Calculated properties

According to GFN1-xTB (tight binding), brookite TiO2 (space group Pbca) (+3% biaxial strain in the (100) plane, other dimensions held) has a theoretical energy gap of 2.04 eV. In the lab, unstrained TiO2 (brookite, Pbca) shows a band gap of 3.0 eV. At the DFT-PBE level, cubic perovskite NbO3Sr ((001) biaxial strain, ε = +0.5%) shows a theoretical energy gap of 0.00 eV. At the HSE06@PBE level, spinel tin nitride (at p = 12 GPa) shows a theoretical energy gap of 2.14 eV. Measurements on Sn3N4 (γ, spinel, Fd-3m) at ambient pressure find a band gap of 1.55 eV. At the DFT-r2SCAN level, GaAlN2 (space group P4/mmm) shows a theoretical energy gap of 1.73 eV. According to PBE0@PBE, Ge2N4Si (space group P21/m, no. 11) ((001) biaxial strain, ε = +0.75%) has a theoretical energy gap of 5.05 eV. At the DFT-r2SCAN level, Li3Fe3PdO8 (space group R-3m) (-1.6% biaxial strain in the (0001) plane) shows a theoretical energy gap of 0.65 eV. According to DFT-PBEsol, AgF6K2Ni (space group Fm-3m, no. 225) has a theoretical energy gap of 0.00 eV. According to DFT-PBE, Cr3KO8 (space group C2/m, no. 12) (uniaxial strain ε = +2% along [001]) has a theoretical energy gap of 0.55 eV.